First-principles data

At the a calculation of effective masses (r2SCAN on HSE06's structure, without spin-orbit coupling) level, ZnIn2GeO6 (R3) shows a minimum eigenvalue of the hole effective-mass tensor of 2.73 m_0, a largest principal effective mass of holes of 5.14 m_0, a separation ΔE between the top valence band and the next lower band at the hole band edge of 0.15 eV, a smallest vertical gap to the next band up among states near the conduction band edge of 3.86 eV and a minimum splitting between the top two valence bands near the VBM of 0.00 eV. According to a calculation of effective masses (r2SCAN on HSE06's structure, without spin-orbit coupling), BaYCuTe$_{3}$ (Cmcm, orthorhombic) has a minimum eigenvalue of the hole effective-mass tensor of 0.32 m_0, a largest principal effective mass of holes of 0.95 m_0, a hole DOS mass of 0.60 m_0, a minimum same-k energy spacing between the topmost valence band and the next near the valence band maximum of 0.05 eV and a minimum splitting between the top two valence bands near the VBM of 0.00 eV. At the a calculation of effective masses (r2SCAN on HSE06+D3's structure, without spin-orbit coupling) level, KSnAs (R3m) shows a minimum eigenvalue of the hole effective-mass tensor of 0.16 m_0, a largest principal effective mass of holes of 2.67 m_0, a separation ΔE between the top valence band and the next lower band at the hole band edge of 0.76 eV, a smallest vertical gap to the next band up among states near the conduction band edge of 1.48 eV and a minimum splitting between the top two valence bands near the VBM of 0.60 eV. At the a calculation of effective masses (r2SCAN on HSE06's structure, without spin-orbit coupling) level, Mg$_{3}$In$_{2}$O$_{6}$ (C2/m, monoclinic) shows a minimum eigenvalue of the hole effective-mass tensor of 1.48 m_0, a largest principal effective mass of holes of 5.15 m_0, a separation ΔE between the top valence band and the next lower band at the hole band edge of 0.08 eV, a smallest vertical gap to the next band up among states near the conduction band edge of 4.24 eV and a minimum splitting between the top two valence bands near the VBM of 0.02 eV.